Calculated properties

With DFT-LDA, we obtain for Mg-doped polar orthorhombic Hf0.5Zr0.5O2 (Pca2₁) with Mg on 6.25% of cation sites and charge-compensating vacancies on 3.12% of O sites ((111) film at +2% biaxial strain, one quasi-random Hf15Zr15Mg2O62 cell, lowest unconstrained path found for polarization reversal in 32 formula units) (remark: not checked against measurements) a polarization switching barrier of 12.3 meV per formula unit.
With HSE06-D3(BJ)//r²SCAN+rVV10, we obtain for the reaction O-SiHMe2* + O3 → O-SiMe2(OOOH)* (oxidant's insertion; following O-H* + SiH2Me2 → O-SiHMe2* + H2; the grafted Si is bonded to one O of the surface) on hydroxylated (101) surface of α-cristobalite SiO2, 4.9 OH nm⁻², all single silanols (1.63 nm² cell) (remark: not checked against measurements) an adsorption energy before reaction (negative if bound) of -0.26 eV, a ΔE_rxn from the separated reactants to the product of -3.86 eV and a reaction energy ΔE, separated reactants → product, at the most favorable site found of -4.05 eV.